Q: What does r²SCAN on HSE06 geometries give for the silicon–lanthanum complex (Si_Hf–La_Hf) in HfSiO4 (space group I4_1/amd, no. 141) (charge -2, spin 1/2, about C1 symmetry, nucleus: Si with 3 O at 1.71 to 1.77 Å, part of the defect and with the most spin) (remark: the isotropic part lacks core polarization)?
A: The ²⁹Si a_iso is -2451 MHz and the ²⁹Si dipolar hyperfine coupling T (A∥ = a_iso + 2T) is -51.8 MHz.

Q: What does r²SCAN on HSE06 geometries give for a vanadium-on-silicon substitution neighboring a silicon-on-carbon antisite in 4H-SiC (4H polytype, charge -1, spin 1, on the quasi-cubic site of C and the quasi-cubic site of Si, about C3v symmetry, nucleus: Si with 4 C at 1.83 to 1.94 Å and 1 V at 2.64 Å, 2.64 Å from the atom with the most spin, mean of 3 alike) (remark: the isotropic part lacks core polarization)?
A: The ²⁹Si a_iso is -8.87 MHz and the ²⁹Si dipolar hyperfine coupling T (A∥ = a_iso + 2T) is -0.52 MHz.

Q: What does r²SCAN on HSE06 geometries give for the tin–selenium complex (Sn_Si–Se_Si) in diamond cubic Si (charge +1, spin 1/2, about C3v symmetry, nucleus: Si with 4 Si at 2.35 to 2.36 Å, 5.81 Å from the atom with the most spin, mean of 3 alike) (remark: probably depends on the cell's size; the isotropic part lacks core polarization)?
A: The ²⁹Si a_iso is -14.1 MHz and the ²⁹Si dipolar hyperfine coupling T (A∥ = a_iso + 2T) is -0.39 MHz.

Task: estimate the r²SCAN on HSE06 geometries result for the magnesium–boron complex (Mg_Si–B_Si) in β-Si3N4 (space group P6_3/m, no. 176) (charge 0, spin 1/2, about C1 symmetry, nucleus: Si with 4 N at 1.63 to 2.03 Å, 2.74 Å from the atom with the most spin) (remark: the isotropic part lacks core polarization).
Answer: ²⁹Si a_iso -21.7 MHz and ²⁹Si dipolar hyperfine coupling T (A∥ = a_iso + 2T) -4.84 MHz

Task: estimate the r²SCAN on HSE06 geometries result for the boron–aluminum complex (B_Si–Al_Si) in sinoite (Si2N2O) (charge +1, spin 3/2, about C1 symmetry, nucleus: Si with 1 O at 1.60 Å and 3 N at 1.70 to 1.77 Å, 3.45 Å from the atom with the most spin) (remark: the isotropic part lacks core polarization).
Answer: ²⁹Si a_iso 8.15 MHz and ²⁹Si dipolar hyperfine coupling T (A∥ = a_iso + 2T) 0.19 MHz

Q: What does PBEsol on HSE06 geometries give for Al on Si's site next to Hf on Si's site in α-quartz SiO2 (space group P3221) (charge 0, spin 1/2, about C1 symmetry, nucleus: Si with 4 O at 1.60 to 1.62 Å, 4.75 Å from the atom with the most spin) (remark: HSE06, which gave the structure, may spread the hole too far; the isotropic part lacks core polarization)?
A: The ²⁹Si a_iso is 1.06 MHz and the ²⁹Si dipolar hyperfine coupling T (A∥ = a_iso + 2T) is -0.12 MHz.

Task: estimate the HSE06 result for cobalt at an interstitial site in zinc-blende SiGe (an ordered alloy, charge +1, spin 1, about Td symmetry, nucleus: Si with 4 Ge at 2.40 Å, 4.61 Å from the atom with the most spin, mean of 12 alike) (remark: the isotropic part lacks core polarization).
Answer: ²⁹Si a_iso -3.77 MHz and ²⁹Si dipolar hyperfine coupling T (A∥ = a_iso + 2T) -0.50 MHz

Q: What does DD-PBE0 on HSE06 geometries give for Mg on C's site next to Si on C's site in C (space group Fd-3m) (charge -1, spin 1/2, about Cs symmetry, nucleus: Si with 4 C at 1.83 to 1.94 Å and 1 Mg at 2.22 Å, part of the defect, 1.94 Å from the atom with the most spin) (remark: the isotropic part lacks core polarization)?
A: The ²⁹Si a_iso is -2.14 MHz and the ²⁹Si dipolar hyperfine coupling T (A∥ = a_iso + 2T) is -3.34 MHz.